First-principles data

We ran DFT-LDA on an atomically thin sheet of copper molybdenum selenide (Cu2MoSe4) and found that its E_vac − E_CBM is 4.55 eV.
When the (100) surface of Sn2Ge3SeTe4 (space group Imm2) (8.4 Å film) is calculated with HSE (remark: doubtful), the E_vac − E_CBM is 3.89 eV.
We ran GGA-PBEsol on the (110) surface of HfNH (space group F-43m) (8.7 Å film) and found that its E_vac − E_CBM is 2.88 eV.
We ran GGA-PBEsol on a (11-20)-oriented surface of strontium aluminum arsenide (SrAl2As2) (space group P63/mmc) (8.0 Å slab) and found that its E_vac − E_CBM is 3.33 eV.
When the (010) surface of CsZnAs (space group C2/m) (4.2 Å film) is calculated with LDA+U, the E_vac − E_CBM is 3.02 eV.
We ran HSE on As-site P (P_As) in a sheet of AsInS3 (sublattice concentration 1/4) and found that its E_vac − E_CBM is 4.73 eV.
When an atomically thin sheet of lithium yttrium iodide (LiYI4) (space group P2/m) (1 monolayer) is calculated with r²SCAN, the E_vac − E_CBM is 3.95 eV.
We ran MS1 on a (11-20)-oriented surface of Pb2SSnTe2 (space group P3m1) (4.4 Å slab) and found that its E_vac − E_CBM is 3.40 eV.